At the r2SCAN meta-GGA level, a Ga atom (with a share of the trapped electrons; neighbours O at 1.91, 1.91 and 1.92 Å; nearest metal Zn at 2.48 Å; 1.78 Å from the defect) at an O vacancy holding one H (charge -1; as H on metal; the missing O was bonded to 2 Ga and 2 Zn; nearest metals Zn at 1.6 Å, Ga at 1.8 Å, Ga at 2.1 Å, Zn at 2.2 Å and Ga at 3.2 Å) in amorphous GaZnO_x (Ga/Zn = 5/1) (remark: a learned potential made the glass; metals trap two of the electrons) shows a Δns in the atomic sphere relative to the same atom without the defect of 0.16.

At the LAK on r2SCAN geometries level, MgZnO2 (Pmc21) with Al on 6.25% of the Zn sites (1.3×10²¹ cm⁻³) (ordered alloy, periodic array of neutral dopants, at the undoped r2SCAN lattice, no spin-orbit coupling) (remark: the same calculation in HSE06 missed its lab check) shows an EF − EV of 3.920 eV, a shift of the absorption edge to higher energy of 1.078 eV, an electron optical effective mass of 0.506 m_e and a ħω_p of 1.90 eV.

According to transition-state theory with Eckart tunneling on ωB97M-V//ωB97X-D3(BJ), the gas-phase reaction CoCp2 + SiCl(OSiH3)3 → CoCpCl + Si(OSiH3)3(cyclo[CHCHCHCHCH]) (second reactant: a molecular model of a chloride; surface modeled: silica) (remark: not checked against measurements; needs a change of spin, so may be far slower; another path, which needs no crossing of spins, may set the rate) has a decadic logarithm of the per-collision reaction probability at 100 °C, quartet pathway, high-pressure limit of -24.4, a decadic logarithm of the per-collision reaction probability at 200 °C, quartet pathway, high-pressure limit of -20.7, a decadic logarithm of the per-collision reaction probability at 300 °C, quartet pathway, high-pressure limit of -18.2 and a decadic logarithm of the per-collision reaction probability at 400 °C, quartet pathway, high-pressure limit of -16.4.

At the rev-vdW-DF2 level, the reaction Sc(CH3C(O)CHC(CH2)O)(acac)2* → Sc(acac)2* + CH3C(O)CHC(CH2)O* on Sc/Si-terminated ScSi(010) (axes c < a < b) (acac: acetylacetonate) (remark: this method missed its lab check; the saddle has no imaginary mode on a rigid slab) shows a barrier height from the adsorbed reactant to the transition state of 0.80 eV.

At the HSE06 hybrid DFT level, a vacant O site near the interface between SiO₂ and relaxed Si₀.₂₅Ge₀.₇₅(001) (interface 1, depth 3.1 Å into a-SiO₂, 2 silicon neighbors) (remark: one site in one model) shows a M_tot (spin) for charge state 0 of 0.00 Bohr magnetons and a closest Si–Si distance across the vacancy at charge 0 of 2.46 Å.

At the ωB97M-V/SMD//B3LYP-D4 level, In-P bond oxidation in an aqueous medium with H₂O₂ as the oxidizing agent (InP represented by an In(OH)₂(H₂O)-PH₂ cluster) (1 extra explicit H2O, 1 M etchant, multistep oxidation) (remark: this method missed its lab check; probably too high, as this functional overestimates saddles with a long O-O bond; includes the metal's uptake of water; the metal may hold too few waters) shows an electronic energy of the first transition state relative to the separated reactants (P-O forms, O-O breaks and H transfer) of 84.5 kJ/mol.

According to r2SCAN meta-GGA, substitutional Mo on Ni sites at the (101) twin boundary of MnP-type NiSi (segregation site: most open Ni, boundary area per solute atom = 1.01 nm²) (remark: not checked against measurements) has an energy of the segregated solute minus that of the solute on a substitutional site in bulk NiSi of -0.23 eV.

At the r2SCAN ΔSCF on r2SCAN+rVV10 geometries level, a Si atom (bonded to 3 C and N) of intact adsorbed SiMe3(NMe2) on bare β-Ga₂O₃ (010) surface (areal coverage of 0.73 per square nanometer) (remark: its lab check passed, but had no case like this; the surface is metastable, as it has a lower form) shows a Si 2p3/2 binding energy (referenced to the vacuum level of the adsorbate-free surface, calibrated to one measured line) of 106.92 eV.

According to PBE0-D3(BJ)/SMD//B3LYP-D4, the aqueous oxidation of the Si-Si bond of SiH-Si at a corner of a ten-atom cage cut from silicon and capped with H, as on a (111) face (a cluster model of silicon) by H2O2 with F⁻ (3 more explicit waters, c(etchant) = 1 mol/L, etchant preassembled, oxidation in multiple steps) (remark: this method missed its lab check; the change with temperature is unreliable) has a log₁₀(k_TST/s⁻¹) per bond (80 °C, [preassociated etchant] = 1 M) of -2.7.

According to HISS, a dangling bond on Si bonded to two C and one O, near the interface between SiO₂ and the underlying 3C-SiC(001) (0.8 Å into the 3C-SiC from interface 1, total charge 0, reaction: Si• + H2 → Si-H + H) (remark: one path at one site in one model; may include a change elsewhere in the stack; the reactants have a lower arrangement; the same calculation in HSE06 missed its lab check) has a barrier for the forward reaction of 0.68 eV.

At the HSE06-D3(BJ)//r2SCAN+rVV10 level, the reaction OH* + H* → O* + H2(g) (elimination from an adsorbed fragment; the group's H leaves with the other site's H) at two bonded surface atoms (In-OH and N-H) on otherwise clean InN(10-10) (1.61 nm² cell) (remark: not checked against measurements; the path's product lies well above the lowest; the surface rearranged as it relaxed) shows a reaction energy to the separated products of 5.15 eV.

At the DFT (PBEsol) level, an ordered alloy with Cd on 1 of 8 In sites in indium(III) phosphide (#216) (In₇CdP₈ (F-43m), uncharged cell, pure shear stress on (111) along [11-2], other stresses zero) shows a τ_true at shear strain γ = 1.4% of 0.25 GPa, a τ_true at shear strain γ = 3.5% of 0.62 GPa, a τ_true at shear strain γ = 7% of 1.20 GPa, a τ_true at shear strain γ = 10.5% of 1.74 GPa, a τ_true at shear strain γ = 14% of 2.24 GPa and a τ_true at shear strain γ = 17.5% of 2.64 GPa.